HSE06 gives the (100) surface of D023 MgAg3 [I4/mmm] (4.1 Å film) (remark: doubtful) a work function of 4.15 eV.

BEEF-vdW gives V_Au⁰ (10-fold site) in Au6Cu [P4/mmm] (28-atom supercell) a density of states within about 0.4 eV of the Fermi level of 0.287 states/eV per atom.

PBEsol gives V_In⁰ (site 3 of 4) in MgIn9Ga2 [P4/mmm] (24-atom supercell) a density of states within about 0.4 eV of the Fermi level of 0.468 states/eV per atom.

revPBE0+SOC gives RbNbCl6 [R-3m] (remark: doubtful: it relaxed to a cell whose proportions differ from the given one's by over 8%) an elastic constant C44 of 1.96 GPa.

r2SCAN+D3(BJ) gives the (10-10) surface plane of AuRhO2 [P63/mmc] (d_slab = 10.6 Å) (remark: doubtful: the gap is so narrow that the bands may be crossed or inverted) a calculated smallest direct gap of 0.456 eV.

PET-MAD-S 1.6 (machine-learned potential) predicts that a neutral Cu interstitial in Ca2CuN2 [I4/mmm] (25-atom cell, from the pure elements) has a formation energy of 1.15 eV.

r2SCAN+D3(BJ)-ATM gives the (100) surface plane of V7Mo2 [C2/m] (d_slab = 13.5 Å) a calculated band gap of 0.00 eV.

PBEsol gives the (110) surface plane of FePt5Zn4 [P4/mmm] (d_slab = 6.0 Å) a largest spin moment on one atom of 3.240 μB.

r2SCAN gives Ta3Ni4 [I4/mmm] a density of states within about 0.2 eV of the Fermi level of 0.462 states/eV per atom.

r2SCAN predicts that a neutral P-on-Mo antisite (next to 5 As and 3 P) in Mo4P3As5 [Cm] (36-atom cell) has a density of states within about 0.4 eV of the Fermi level of 0.318 states/eV per atom.

r2SCAN+D3(BJ) gives Hg2MnTcF12 [C2/m] a mean distance from Tc to its 6 nearest neighbours of 1.938 Å and a mean distance from Mn to its 6 nearest neighbours of 1.815 Å.

Tersoff (force field) predicts that the (0001) surface plane of BeO [P63/m] (d_slab = 5.5 Å) has a surface energy of 0.62 J/m2.

PBEsol gives the (10-10) surface plane of CuPtF6 [R-3] (d_slab = 5.8 Å) a surface energy of 0.56 J/m2.

PBEsol gives the (101) surface of VW4Si3 [I4/mcm] (8.6 Å film) a surface energy of 2.69 J/m2.

PBEsol gives Mg3Au2In2Ge2 [Cm] a formation energy of -0.23 eV/atom.

HSE06 gives Ge_Ga (site 3 of 3) in Sr2Ga3 [C2/c] (sublattice concentration 1/18) (remark: doubtful: it includes the strain energy of another functional's geometry) a substitution energy of -0.57 eV.